Calculated properties

## gas-phase reaction [CaMe2]2 → 2 CaMe2
ωB97M-V//PBE0-D3(BJ) results
remark: not checked against measurements
Gibbs energy of reaction at 700 K and 1 bar: 71 kJ/mol

## the gas-phase reaction Ru(CO)4(PH3) → Ru(CO)4 + PH3
ωB97M-V//PBE0-D3(BJ) results
remark: this method missed its lab check
Gibbs energy of reaction at 700 K and 1 bar: 10 kJ/mol